formula  space group  theory  enthalpy of formation [eV per atom]
orthorhombic Nb5B3  Pmc21  r2SCAN  -0.7
orthorhombic ordered LaBeGe0.5Si0.5  Imm2  r2SCAN  -0.6
trigonal In3ScS6  P3m1  r²SCAN+rVV10  -1.1
tetragonal Pd3IrFeMn3  P4mm  r2SCAN  -0.2